First-principles data

- barium tantalum nitride (Ba2TaN3) (C2/c): r2SCAN+D3(BJ)-ATM calculated maximum bandgap in the neighbourhood of the Fermi energy 2.377 eV, calculated HOMO-LUMO gap 2.377 eV
- (010) intermetallic La2CuSn6 surface (Amm2), d_slab = 6.7 Å: SevenNet-l3i5 (machine-learned potential) specific surface energy 0.59 J m⁻²
- BaAuO2 (P63/mmc): PBEsol GH 10.83 GPa, VRH-averaged elastic modulus E 30.39 GPa, single-crystal elastic constant C11 64.61 GPa, single-crystal elastic constant C12 36.74 GPa, single-crystal elastic constant C13 45.69 GPa, single-crystal elastic constant C33 97.49 GPa
- RbNaPb2As2 (Cm): LDA volume 29.3 Å3/atom
- magnesium nickel oxide (MgNiO2) (Pmmm), iron incorporated on the nickel sublattice, 1 out of 8: r2SCAN length of lattice vector a 2.961 Å, b 2.957 Å, length of lattice vector c 4.189 Å, ⟨dNN⟩ (dopant site, 6-fold coordination) 2.115 Å, per-atom volume change ΔV/V0 0.703 %
- ZrSeTe (P21/m): OFR2 (remark: doubtful: it includes the strain energy of another functional's geometry) E_f -1.22 eV atom⁻¹
- intermetallic Ca4AuAg2 (R-3m), neutral calcium vacancy (5-fold site), 28-atom host supercell: HSE06 electronic DOS in a window of about ±0.4 eV centered on the Fermi energy 0.550 states/eV per atom
- intermetallic LiScAuAl (F-43m): SCAN calculated direct band gap 1.293 eV